Computed values

PBE gives Sn₂Si₆C₇Ge (P3m1) a DOS near EF (about ±0.4 eV) of 0.109 states/eV per atom.
PBEsol predicts that EuCo2Al9 (P6/mmm) (at 15 GPa) (remark: doubtful) has a DOS near EF (about ±0.4 eV) of 0.433 states/eV per atom and a near-EF spin polarization of 54.31 %.
PBE gives tetragonal Nb₅Ge₃ ((001)-plane biaxial strain: +2%, cell clamped out of plane) a DOS near EF (about ±0.4 eV) of 0.474 states/eV per atom, an E_strain of 17.34 meV per atom and an average in-plane stress (σxx + σyy)/2 (tensile > 0) of 7.903 GPa.
RPBE predicts that manganese aluminum (MnAl) (Pm3̄m) (remark: not the ground state; doubtful) has a DOS near EF (about ±0.4 eV) of 1.568 states/eV per atom.